According to r2SCAN meta-GGA, the Ti5WRu4(101) surface [P4/mmm] (9.0 Å film) has a work function of 3.66 eV. At the HSE06 hybrid DFT level, a (110) surface slab of Ti4RhAg (about 8 Å thick, with Ir for the outermost Rh) (remark: doubtful) shows a work function of 3.96 eV. According to r2SCAN meta-GGA, the Ca4PdIn(001) surface [C2/c] (11.2 Å film) has a work function of 2.90 eV. According to DFT (PBEsol), the CaRu2C2(100) surface [I4/mmm] (3.8 Å film) has a work function of 4.34 eV. At the r2SCAN meta-GGA level, the Ru2CuAl3(100) surface [P4/nmm] (4.2 Å film) shows a work function of 4.55 eV. According to MGGAC, the Pd2AsTe(11-20) surface [P-6m2] (4.0 Å film) has a work function of 5.01 eV. According to rev-vdW-DF2, the Ba2Pb(001) surface [Pnma] (10.6 Å film) has a work function of 2.20 eV. At the r2SCAN meta-GGA level, the (110) surface of CrAl [P4/nmm] (12.6 Å film) shows a work function of 4.67 eV. According to r2SCAN meta-GGA, the (010) surface of CaNi2In2 [C2/m] (6.0 Å film) has a work function of 3.75 eV. At the HSEsol level, the BaPd5Ga2(010) surface [Immm] (10.6 Å film) shows a work function of 3.82 eV. At the HSE06 hybrid DFT level, the VRh4Pt4(110) surface [I4/mmm] (5.8 Å film) shows a work function of 5.16 eV. At the DFT (PBEsol) level, the RhCo3Ni2(11-20) surface [P3m1] (7.6 Å film) shows a work function of 4.55 eV. According to HSE06 hybrid DFT, the TiWN(110) surface [I4_1md] (6.0 Å film) has a work function of 3.58 eV. At the GAM level, the YP5(001) surface [P2_1/m] (15.5 Å film) shows a work function of 3.72 eV. According to r2SCAN meta-GGA, the Ca2ScO3(001) surface [Immm] (4.9 Å film) has a work function of 3.09 eV. According to AM05, the Ag2Zn3Ga2(001) surface [C2/m] (19.6 Å film) has a work function of 4.27 eV. According to r2SCAN meta-GGA, the Ti5Cu(100) surface [Cmmm] (4.0 Å film) has a work function of 3.70 eV. According to HSE06 hybrid DFT, the AuNiSb(110) surface [F-43m] (8.5 Å film) has a work function of 4.75 eV. At the DFT (PBEsol) level, the (110) surface of PdSn [Pnma] (5.0 Å film) shows a work function of 4.60 eV. According to GAM, the HfTa5W6(001) surface [Immm] (6.8 Å film) has a work function of 4.72 eV. According to r2SCAN+D3(BJ), the Ag2CuSnSe4(100) surface [I-4] (8.8 Å film) has a work function of 5.24 eV. At the DFT (PBEsol) level, the Ru4FeIr4(101) surface [I4/mmm] (3.4 Å film) shows a work function of 4.97 eV. According to DFT (PBEsol), a (110) surface slab of Hf2MnRh (about 9 Å thick, with Fe for the outermost Mn) has a work function of 4.31 eV. At the r2SCAN meta-GGA level, the FeSi-type PdGa(001) surface (14.6 Å film) shows a work function of 4.45 eV. According to r2SCAN+rVV10, the HfTaSi(001) surface [I4/mmm] (21.7 Å film) has a work function of 3.30 eV. At the WC level, the Mg3Y3CuGe2(10-10) surface [P-62m] (6.2 Å film) shows a work function of 2.59 eV. At the r2SCAN+SOC level, the Mg2TaPt3(110) surface [P4/mmm] (8.1 Å film) shows a work function of 4.46 eV. According to r2SCAN meta-GGA, the Mg4CuO5(110) surface [I4/mmm] (6.3 Å film) has a work function of 3.55 eV. According to HSE06 hybrid DFT, a neutral S-on-As antisite in a sheet of MnAsS4 (36-atom cell) has a work function of 5.69 eV. According to r2SCAN meta-GGA, the Cu3Sn(11-20) surface [P6_3/mmc] (8.2 Å film) has a work function of 4.45 eV. At the DFT (PBEsol) level, the (100) surface of La3Cu2Zn7 [C2/m] (13.2 Å film) shows a work function of 3.25 eV. According to DFT (PBEsol), the VN(110) surface [I4_1md] (5.6 Å film) has a work function of 3.23 eV. When VN (Fm-3m) is measured, the work function is 3.56 eV.